{"formula": "monoclinic AlGaInO6Sc", "sg": "Cm", "xc": "DFT (PBE)", "mixing enthalpy with respect to Cm InGaAl2O6 and Cm InGaSc2O6 [meV atom⁻¹]": 62.61}